Simulation summary

With ωB97X-D3(BJ), we obtain for the gas-phase reaction Hf(CH3O)(MeCp)2(CH3) + cyclo[CH2SiH2CH2SiH2] → Hf(CH2SiH2CH2SiH2(cyclo[CHCHCHCHC(CH3)]))(CH3O)(MeCp)(CH3) (second reactant: a molecular model of a carbosilane ring of two Si; surface modeled: a low-k organosilicate) a S(products) − S(reactants) at 298 K and 1 bar of -150.3 J/(mol K) and a ΔZPE_rxn of -1.3 kJ mol⁻¹.
With ωB97X-D3(BJ), we obtain for the protonolysis reaction RuCl4(g) + HBr(g) → RuBrCl3(g) + HCl(g) (remark: a ground state's spin is unsure) a S(products) − S(reactants) at 298 K and 1 bar of 8.3 J/(mol K) and a ΔZPE_rxn of 0.8 kJ mol⁻¹.
Calculations on the gas-phase reaction MoOF4 + Si(NH2)4 → Mo(NHSi(NH2)3)(OH)F4 (second reactant: a molecular model of an amino group; surface modeled: silicon nitride) with ωB97X-D3(BJ) (remark: the new group bends back onto the metal, which a surface may not allow; a species has a lower, rearranged form) yield a S(products) − S(reactants) at 298 K and 1 bar of -180.0 J/(mol K) and a ΔZPE_rxn of 11.7 kJ mol⁻¹.
Calculations on the gas-phase protolysis Ta(NH2)2F3 + NH3 → Ta(NH2)3F2 + HF with ωB97X-D3(BJ) yield a S(products) − S(reactants) at 298 K and 1 bar of -8.4 J/(mol K) and a ΔZPE_rxn of -7.6 kJ mol⁻¹.
Calculations on the protonolysis reaction Si(OCH3)4(g) + HI(g) → SiI(OCH3)3(g) + CH3OH(g) with ωB97X-D3(BJ) yield a S(products) − S(reactants) at 298 K and 1 bar of 17.0 J/(mol K) and a ΔZPE_rxn of 11.3 kJ mol⁻¹.
With ωB97X-D3(BJ), we obtain for the exchange reaction SiH2I2(g) + Ga(CH3)3(g) → SiHI2CH3(g) + GaH(CH3)2(g) a S(products) − S(reactants) at 298 K and 1 bar of 2.5 J/(mol K) and a ΔZPE_rxn of 0.0 kJ mol⁻¹.
Calculations on the exchange reaction W(CH3)3Br2(g) + Al(CH3)3(g) → W(CH3)4Br(g) + Al(CH3)2Br(g) with ωB97X-D3(BJ) yield a S(products) − S(reactants) at 298 K and 1 bar of 2.7 J/(mol K) and a ΔZPE_rxn of 5.7 kJ mol⁻¹.
With ωB97X-D3(BJ), we obtain for the protonolysis reaction SiI2(OCH3)2(g) + HI(g) → SiI3OCH3(g) + CH3OH(g) a S(products) − S(reactants) at 298 K and 1 bar of 24.1 J/(mol K) and a ΔZPE_rxn of 9.9 kJ mol⁻¹.
Calculations on the gas-phase protolysis SiH(N(CH3)2)3 + HI → SiHI(N(CH3)2)2 + HN(CH3)2 with ωB97X-D3(BJ) yield a S(products) − S(reactants) at 298 K and 1 bar of 36.5 J/(mol K) and a ΔZPE_rxn of 15.2 kJ mol⁻¹.
Calculations on the protonolysis reaction GeH4(g) + CH3SH(g) → GeH3SCH3(g) + H2(g) with ωB97X-D3(BJ) yield a S(products) − S(reactants) at 298 K and 1 bar of -17.3 J/(mol K) and a ΔZPE_rxn of -9.2 kJ mol⁻¹.
Calculations on the gas-phase protolysis HfI4 + (CH3)2NNH2 → Hf(CH3N(CH3)NH)I3 + HI with ωB97X-D3(BJ) yield a S(products) − S(reactants) at 298 K and 1 bar of -15.9 J/(mol K) and a ΔZPE_rxn of -14.5 kJ mol⁻¹.
With ωB97X-D3(BJ), we obtain for the gas-phase abstraction pathway from SnCl4 + GeH3 to SnCl3 + GeH3Cl a S(products) − S(reactants) at 298 K and 1 bar of 18.4 J/(mol K) and a ΔZPE_rxn of 7.4 kJ mol⁻¹.